DFT results

Crystal & System & Method & Remark & Result \\
\hline
Ga dangling bond with N_3 back-bonding and an added O, near the SiO$_2$/Al$_{0.25}$Ga$_{0.75}$N interface on the polar faces & in Al$_{0.25}$Ga$_{0.75}$N, 0.6 Å from the metal-polar Al$_{0.25}$Ga$_{0.75}$N(0001)/SiO$_2$ interface (no. 1) & DFT (r2SCAN) & one site in one model; a metastable level in HSE06; a lower structure may be missing; the passivant also bonds to other atoms; the passivant doesn't stay bonded at the defect; the defect moves or rebonds away from this site; the same calculation in HSE06 missed its lab check & defect transition level (+1/0) above E$_V$ of Al$_{0.25}$Ga$_{0.75}$N 0.73 eV \\
Al$_2$O$_3$/Al$_{0.25}$Ga$_{0.75}$N(0001) with N_O near the interface & interface 1: amorphous Al$_2$O$_3$ on the (0001) Ga-terminated face of Al$_{0.25}$Ga$_{0.75}$N, site 0.7 Å into the Al$_2$O$_3$, bonded to 2 Al + 1 Ga & HISS & one site in one model; the glass itself may hold the carrier; the same calculation in HSE06 missed its lab check & defect transition level (+3/+2) above E$_V$ of Al$_{0.25}$Ga$_{0.75}$N 0.62 eV \\
N vacancy near the interface of Si$_3$N$_4$ on the polar faces of Al$_{0.25}$Ga$_{0.75}$N & in Al$_{0.25}$Ga$_{0.75}$N, 3.9 Å from the metal-polar Al$_{0.25}$Ga$_{0.75}$N(0001)/Si$_3$N$_4$ interface (no. 1) & HISS & one site in one model; a metastable level in HSE06; the same calculation in HSE06 missed its lab check & defect transition level (+3/+2) above E$_V$ of Al$_{0.25}$Ga$_{0.75}$N 1.10 eV; defect transition level (+2/+1) above E$_V$ of Al$_{0.25}$Ga$_{0.75}$N 1.02 eV \\